First-principles data

| Formula | Symmetry | Functional | Remark | Result |
|---|---|---|---|---|
| F6 K1 Os1 Rb1 | P312 | DFT-r2SCAN | - | conduction-band density-of-states effective mass 22 m_e; N_c at 300 K 2.7e+21 per cm³; energy offset of the next same-spin conduction band 0.00 eV; energy distance to the bottom of the conduction band of opposite spin 2.26 eV; density of states effective mass of holes 16 m_e; effective density of states for holes at T = 300 K 1.6e+21 per cm³ |
| Cu4 Ga1 Te5 | R3m | r2SCAN+rVV10 | - | rigidity modulus 11.4 GPa; Young's modulus (Y) 32.3 GPa; lateral contraction ratio ν 0.41; ρ_calc 6.28 g/cm3; bulk modulus (K) 61.2 GPa; universal anisotropy index A^U 1.9 |
| Gd3InO6 | R-3 | DFT-r2SCAN | - | Néel temperature T_N 5.4 K; T_MFA 11 K; asymptotic Curie temperature -16 K; energy span of the magnon dispersion 0.87 meV; maximum magnon velocity v_max 0.28 km s⁻¹; lowest magnon propagation speed 0.17 km s⁻¹ |
| Li2NpSnCl8 | P-1 | r2SCAN+rVV10 | - | energy above hull (E_hull) 84 meV/atom; cohesion energy 3.73 eV/atom; ρ_calc 3.40 g/cm3; DFT+SOC formation energy -1.880 eV/atom |
| Bi4 Sc3 Sr2 | P2_1/c | r2SCAN+rVV10 | - | ρλ along the worst axis 121 ×10⁻¹⁶ Ω m²; spin polarisation of the current 95 % |
| C16H16Cl2GaNO3 | P-1 | r2SCAN+rVV10 | - | conduction-band density-of-states effective mass 7.3 m_e; N_c at 300 K 5e+20 per cm³; energy offset of the second conduction band from the first 0.23 eV; m_h 24 m_e; density of states effective mass of holes 10 m_e; effective density of states for holes at T = 300 K 8.2e+20 per cm³ |
| Sr2CoAsN | P4/mmm | DFT-r2SCAN | - | enthalpy of formation -0.82 eV/atom |
| Ag1 Bi2 Sc1 | P4/nmm | r2SCAN+rVV10 | - | elastic constant C11 104 GPa; elastic constant C12 67.8 GPa; elastic constant C13 53.7 GPa; elastic constant C33 78.9 GPa; elastic constant C44 22.0 GPa; elastic constant C66 37.1 GPa |
| ordered CuInTe1.5S0.5 | C2 | r2SCAN+rVV10 | - | linear pressure coefficient of E_g 50.5 meV/GPa; theoretical derivative of the band gap with respect to ln V -2.88 eV; theoretical derivative of the smallest direct gap with respect to ln V -2.88 eV; bulk modulus (K) 57.1 GPa |
| Y4IrGa3 | Pmm2 | DFT-r2SCAN | - | distance between the nearest iridium and gallium atoms 2.59 Å; nearest-neighbour Ga–Ga distance 2.61 Å; distance between the nearest yttrium and iridium atoms 2.96 Å; distance between the nearest yttrium and gallium atoms 3.01 Å |
| Ga2 La5 Sn5 | C2/m | DFT-r2SCAN | - | enthalpy of formation -0.81 eV/atom |
| La1 Ni4 Sn1 | Cmmm | DFT-r2SCAN | metallic, and in good metals electrons carry most of the heat | bulk/shear modulus ratio 2.51; longitudinal wave velocity 4.85 km s⁻¹; transverse wave speed c_T 2.47 km s⁻¹; Debye-averaged speed of sound 2.77 km s⁻¹; Θ_D 329 K; amorphous limit of the lattice thermal conductivity 0.86 W/m-K |